DFT results

With SCAN+rVV10, we obtain for a (010)-oriented surface of triclinic Mo2RuTe4 (P-1) (13.9 Å thick film) (remark: doubtful: it includes the strain energy of another functional's geometry) a surface energy of 0.39 J/m2.
With r2SCAN+SOC, we obtain for a (100)-oriented surface of orthorhombic WAg (Cmme) (4.7 Å thick film) a surface energy of 1.85 J/m2.
Calculations on a (010)-oriented surface of monoclinic Be2ZnTe3 (Cc) (18.3 Å thick film) with r2SCAN+rVV10 yield a surface energy of 0.53 J/m2.
In the lab, GaAs (F-43m) shows a surface energy of 0.76 J/m² ((110) face, fracture surface energy). Calculations on a (001)-oriented surface of SC16 GaAs (Pa-3) (3.5 Å thick film) with LDA (remark: doubtful: it includes the strain energy of another functional's geometry) yield a surface energy of 0.47 J/m2.
With r²SCAN, we obtain for a (001)-oriented surface of orthorhombic TiV2Si6 (C222) (6.4 Å thick film) a surface energy of 2.14 J/m2.
Calculations on a (100)-oriented surface of tetragonal LaIrAl3 (I4mm) (10.7 Å thick film) with r²SCAN yield a surface energy of 1.42 J/m2.
With HSE06, we obtain for a (010)-oriented surface of orthorhombic Sc2IrCoGa4 (Amm2) (8.1 Å thick film) (remark: doubtful: it includes the strain energy of another functional's geometry) a surface energy of 1.73 J/m2.
Calculations on the (100) surface of Sc3PdO (I4/mcm) (12.1 Å film) with HSE06 (remark: doubtful: it includes the strain energy of another functional's geometry) yield a surface energy of 1.43 J/m2.
Calculations on a (001)-oriented surface of orthorhombic TlO4Cl (11.2 Å thick film) with optB86b-vdW (remark: doubtful: it includes the strain energy of another functional's geometry) yield a surface energy of 0.20 J/m2.
Calculations on a (110)-oriented surface of tetragonal Ca4AuZn (P4/mmm) (10.3 Å thick film) with r²SCAN yield a surface energy of 0.62 J/m2.
With MACE-MPA-0 (machine-learned potential), we obtain for a (10-10)-oriented surface of rhombohedral KYTe2 (R-3m) (5.1 Å thick film) a surface energy of 0.55 J/m2.
With r²SCAN, we obtain for a (100)-oriented surface of tetragonal NiFe (P4/nmm) (4.9 Å thick film) (remark: doubtful: it includes the strain energy of another functional's geometry) a surface energy of 2.56 J/m2.